Computed values

[DFT (PBEsol)] Zr₂MgIn (Pmmm): phonon-limited resistivity at 300 K = 25.0 μΩ cm
[DFT (r2SCAN)] Zr₃MoSi₂ (Fmm2): phonon-limited resistivity at 300 K = 40.9 μΩ cm
[DFT (r2SCAN)] MoRh6Sn (P4/mmm): phonon-limited resistivity at 300 K = 17.1 μΩ cm
[DFT (PBEsol)] Y2Zn3Al (Cm): phonon-limited resistivity at 300 K = 37.2 μΩ cm
[DFT (r2SCAN)] Mo2RuNi (P4/mmm): phonon-limited resistivity at 300 K = 13.2 μΩ cm
[DFT (r2SCAN)] LaRuIrGa2 (I-4m2): phonon-limited resistivity at 300 K = 51.1 μΩ cm
[DFT (PBEsol)] Ni₆Ge₂Si (P6̄2m): phonon-limited resistivity at 300 K = 17.3 μΩ cm
[DFT (PBEsol)] ScGa₃Al₂ (P3̄m1): phonon-limited resistivity at 300 K = 20.6 μΩ cm
[DFT (r2SCAN)] MgY₂Rh (P4/mmm): phonon-limited resistivity at 300 K = 23.3 μΩ cm
[DFT (PBEsol)] WTaMo₄ (Cmmm): phonon-limited resistivity at 300 K = 5.6 μΩ cm
[DFT (PBEsol)] Mg2AuAg (Fm-3m): phonon-limited resistivity at 300 K = 4.6 μΩ cm
[DFT (r2SCAN)] La₂ScSn₂ (Immm), same cell size and shape as La₂ScGe₂: phonon-limited resistivity at 300 K = 50.7 μΩ cm
[DFT (r2SCAN)] Y2PdNiAl4 (Amm2): phonon-limited resistivity at 300 K = 24.6 μΩ cm
[DFT (PBEsol)] Ti₃VC₃N (R3m): phonon-limited resistivity at 300 K = 28.2 μΩ cm
[DFT (PBEsol)] Nb₄W₂Mo₃ (P3̄m1): phonon-limited resistivity at 300 K = 4.5 μΩ cm
[DFT (r2SCAN)] YTaGa (P4/nmm): phonon-limited resistivity at 300 K = 24.8 μΩ cm
[DFT (r2SCAN)] TaPt₂Ni (I4/mmm): phonon-limited resistivity at 300 K = 10.1 μΩ cm
[DFT (r2SCAN)] Ta2ZrMoP4 (Pmm2), on the lattice of Ta2NbMoP4 (remark: doubtful): phonon-limited resistivity at 300 K = 40.4 μΩ cm
[DFT (PBEsol)] ScHfSb (P4/nmm): phonon-limited resistivity at 300 K = 38.8 μΩ cm
[DFT (PBEsol)] CaIrGa₃ (I4mm): phonon-limited resistivity at 300 K = 26.7 μΩ cm
[DFT (r2SCAN)] Ti₅GaAl₄ (P4/mmm): phonon-limited resistivity at 300 K = 17.4 μΩ cm
[DFT (PBEsol)] NbTaMo₄ (Cmm2): phonon-limited resistivity at 300 K = 5.7 μΩ cm
[DFT (r2SCAN)] Nb3Ru (Fm-3m): phonon-limited resistivity at 300 K = 9.6 μΩ cm
[DFT (PBEsol)] ZrRh (Pnma), same cell size and shape as ZrAl: phonon-limited resistivity at 300 K = 48.2 μΩ cm
[DFT (r2SCAN)] Zr₄AuIn₃ (P4/mmm): phonon-limited resistivity at 300 K = 25.2 μΩ cm
[DFT (r2SCAN)] HfV₃Ga₂N₂ (P3m1): phonon-limited resistivity at 300 K = 65.3 μΩ cm
[DFT (PBEsol)] PdCuSb₂ (P3̄m1), same cell size and shape as PdAuSb₂: phonon-limited resistivity at 300 K = 17.9 μΩ cm
[DFT (PBEsol)] WTi₂C₃ (Cm): phonon-limited resistivity at 300 K = 152.7 μΩ cm
[DFT (r2SCAN)] Ru₄RhAl₅ (P4/m): phonon-limited resistivity at 300 K = 9.4 μΩ cm
[DFT (PBEsol)] ZrCu₂Si₂ (I4/mmm): phonon-limited resistivity at 300 K = 22.8 μΩ cm
[DFT (PBEsol)] SrRuIrAs₂ (I4̄m2): phonon-limited resistivity at 300 K = 55.4 μΩ cm
[DFT (r2SCAN)] Ti₄AgAl₃ (Pmmm): phonon-limited resistivity at 300 K = 29.1 μΩ cm